the gas-phase dissociation LaCl2(NHtBu)⁻ → LaCl(NHtBu)⁻ (rearranged) + Cl was studied in ωB97M-V//ωB97X-D3(BJ) (remark: not checked against measurements), where its energy of dissociation at 0 K equals 5.39 eV. Within ωB97M-V//ωB97X-D3(BJ), the gas-phase dissociation Ti(CH2Ph)Cl3⁺ → Ti(CH2Ph)Cl2 + Cl⁺ (remark: not checked against measurements) is found to have an energy of dissociation at 0 K of 8.50 eV. Within ωB97M-V//ωB97X-D3(BJ), the gas-phase dissociation Pt(CO)3(CNMe)⁺ → Pt(CO)3 + CNMe⁺ (CNMe: methyl isocyanide) (remark: not checked against measurements) is found to have an energy of dissociation at 0 K of 4.92 eV. Within ωB97M-V//ωB97X-D3(BJ), the gas-phase dissociation Ti(NCO)(NMe2)3⁻ → Ti(NMe2)3 + NCO⁻ (remark: not checked against measurements) is found to have an energy of dissociation at 0 K of 2.34 eV. Within ωB97M-V//ωB97X-D3(BJ), the gas-phase dissociation VCl3(NHtBu)⁻ → VCl2(NHtBu) + Cl⁻ (remark: not checked against measurements) is found to have an energy of dissociation at 0 K of 2.79 eV. the gas-phase dissociation CrCp(OH)⁺ → CrCp⁺ + OH was studied in ωB97M-V//ωB97X-D3(BJ) (remark: not checked against measurements), where its energy of dissociation at 0 K equals 4.15 eV. Within ωB97M-V//ωB97X-D3(BJ), the gas-phase release of a singly charged hydrogen cation from BH₂(NiPr₂)⁺ to form BH(NiPr₂) (remark: not checked against measurements) is found to have an energy of dissociation at 0 K of 9.39 eV. the gas-phase dissociation SeCl(NHtBu)⁻ (in loosely held pieces) → Se(NHtBu) + Cl⁻ was studied in ωB97M-V//ωB97X-D3(BJ) (remark: not checked against measurements), where its energy of dissociation at 0 K equals 0.81 eV. Within ωB97M-V//ωB97X-D3(BJ), the gas-phase dissociation BMe2(Me-amd)⁻ → BMe2⁻ + Me-amd (Me-amd: N,N'-dimethylacetamidinato) (remark: not checked against measurements; the ion is at best metastable; a dipole-bound anion wouldn't show in this basis) is found to have an energy of dissociation at 0 K of 4.38 eV. the gas-phase dissociation Y(NMe2)3⁻ → Y(NMe2)2 + NMe2⁻ was studied in ωB97M-V//ωB97X-D3(BJ) (remark: not checked against measurements), where its energy of dissociation at 0 K equals 3.44 eV. Within ωB97M-V//ωB97X-D3(BJ), the gas-phase dissociation NiMe2(cod)⁻ → NiMe(cod) + CH3⁻ (cod: 1,5-cyclooctadiene) (remark: not checked against measurements; the double hybrid and the other functionals disagree) is found to have an energy of dissociation at 0 K of 2.23 eV. Within ωB97M-V//ωB97X-D3(BJ), the gas-phase dissociation Ga(OH)(Me-amd)2⁻ (rearranged) → Ga(OH)(Me-amd) + Me-amd⁻ (Me-amd: N,N'-dimethylacetamidinato) (remark: not checked against measurements; the ion is at best metastable; a dipole-bound anion wouldn't show in this basis) is found to have an energy of dissociation at 0 K of 1.93 eV. the gas-phase dissociation YCl2(NHtBu)⁻ → YCl2 + NHtBu⁻ was studied in ωB97M-V//ωB97X-D3(BJ) (remark: not checked against measurements), where its energy of dissociation at 0 K equals 4.33 eV. Within ωB97M-V//ωB97X-D3(BJ), the gas-phase dissociation Ni(OH)(hfac)⁺ → Ni(OH)⁺ + hfac (hfac: hexafluoroacetylacetonato) (remark: not checked against measurements; a ground state's spin is unsure; spin-contaminated) is found to have an energy of dissociation at 0 K of 2.96 eV. the gas-phase dissociation Hdmamp⁺ → CH3C(CH2)(CH3)OH + NMe2⁺ (rearranged) (parent molecule: 1-dimethylamino-2-methyl-2-propanol) was studied in ωB97M-V//ωB97X-D3(BJ) (remark: not checked against measurements), where its energy of dissociation at 0 K equals 1.69 eV. Within ωB97M-V//ωB97X-D3(BJ), the gas-phase dissociation Co(EtCp)(OH)⁻ → Co(OH) + EtCp⁻ (remark: not checked against measurements; spin-contaminated) is found to have an energy of dissociation at 0 K of 2.71 eV. the gas-phase dissociation V(NtBu)I3⁻ → VI3⁻ + NtBu was studied in ωB97M-V//ωB97X-D3(BJ) (remark: not checked against measurements; far from the other functionals; the double hybrid and the other functionals disagree), where its energy of dissociation at 0 K equals 3.42 eV. the SeH⁻ + NiPr₂ dissociation channel of gas-phase SeH(NiPr₂)⁻ (a loose complex of fragments) was studied in ωB97M-V//ωB97X-D3(BJ) (remark: not checked against measurements), where its energy of dissociation at 0 K equals 0.46 eV. Within ωB97M-V//ωB97X-D3(BJ), the gas-phase dissociation Hf(OMe)3(OSiMe3)⁻ → Hf(OMe)2(OSiMe3)⁻ + OCH3 (remark: not checked against measurements; the ion is at best metastable) is found to have an energy of dissociation at 0 K of 4.04 eV. the gas-phase dissociation BPhCl2⁻ → BPhCl⁻ + Cl was studied in ωB97M-V//ωB97X-D3(BJ) (remark: not checked against measurements; a ground state's spin is unsure), where its energy of dissociation at 0 K equals 5.16 eV. the gas-phase dissociation RhCp(vtms)⁻ (rearranged) → RhCp⁻ + SiMe3(vinyl) (vtms: vinyltrimethylsilane) was studied in ωB97M-V//ωB97X-D3(BJ) (remark: not checked against measurements), where its energy of dissociation at 0 K equals 2.66 eV. the breakup of free Sb(NCO)₃⁺ into the NCO⁺ fragment ion and its neutral partner Sb(NCO)₂ was studied in ωB97M-V//ωB97X-D3(BJ) (remark: not checked against measurements), where its energy of dissociation at 0 K equals 4.97 eV. Within ωB97M-V//ωB97X-D3(BJ), the gas-phase dissociation InCl2(hfac)⁺ → InCl(hfac)⁺ + Cl (hfac: hexafluoroacetylacetonato) (remark: not checked against measurements) is found to have an energy of dissociation at 0 K of 1.76 eV. the gas-phase dissociation YCl3(PMe3)⁻ → YCl2(PMe3) + Cl⁻ was studied in ωB97M-V//ωB97X-D3(BJ) (remark: not checked against measurements), where its energy of dissociation at 0 K equals 2.80 eV.